| formula | space group | case | theory | remark | generalized stacking fault energy (GSFE) at the end of the slip path, relaxed only normal to the fault plane [mJ/m²] |
|---|---|---|---|---|---|
| IrAl | Pm-3m | slip by 1/2[1-11] on (110) | LDA on r2SCAN geometries | not checked against measurements | 1401 |
| CuAu | P4/mmm, no. 123 | 1/6[11-2](111) slip | RPBE on r2SCAN geometries | not checked against measurements | 175 |
| RhAl (rhodium aluminide) | Pm-3m, no. 221 | 1/2[1-11](110) slip, under 3% compressive strain along the plane's normal, counting the work against that constant stress | RPBE on r2SCAN geometries | not checked against measurements | 1503 |
| NiGa | Pm-3m | slip by 1/2[11-1] on (112) | RPBE on r2SCAN geometries | not checked against measurements | 567 |
| RuSi | Pm-3m | slip by 1/2[11-1] on (112) | LDA on r2SCAN geometries | not checked against measurements | 1908 |
| Ni3Si | Pm-3m | slip by 1/6[11-2] on (111), between atomic planes 2.00 Å apart | RPBE on r2SCAN geometries | not checked against measurements | 604 |